DFT results

uncharged aqueous species [Au(C₂H₃N₃)(OH)], linear, singlet, ligand bound by 1 ring N, protonated at ring N; ligand, in any protonation state: 1,2,4-triazole; ωB97M-V/SMD//B3LYP-D4 with no outer waters; WBI(Au–N_ring) 0.39; gold–hydroxo Wiberg bond order (WBO) 0.43
[Au(C₂H₃N₃)(OH)(H₂O)₂]²⁺ in aqueous solution, square planar, singlet, ligand bound by 1 ring N, protonated at ring N; ligand, in any protonation state: 1,2,4-triazole; ωB97M-V/SMD//B3LYP-D4 with no outer waters; WBI(Au–N_ring) 0.49; gold–hydroxo Wiberg bond order (WBO) 0.61; lowest Au–OH2 Wiberg bond index 0.28; maximum Au–OH₂ Wiberg bond index 0.31